Task: estimate the r²SCAN+rVV10 result for a neutral Br vacancy in Cs2AuBr5 [I4mm] (Br-rich).
Answer: E_f 0.8 eV

Q: What does DFT (r2SCAN) give for a neutral Zn vacancy in Ca2Pt4Zn3 [Cmce] (Zn-rich)?
A: The E_f is 1.7 eV.

Q: What does DFT (r2SCAN) give for a neutral N vacancy in Ca2Eu2In2N [I41/amd] (N-rich)?
A: The E_f is 3.0 eV.

Q: What does r²SCAN+rVV10 give for a neutral Te vacancy in ZnIn2Te4 [I-4] (Te-rich)?
A: The E_f is 2.0 eV.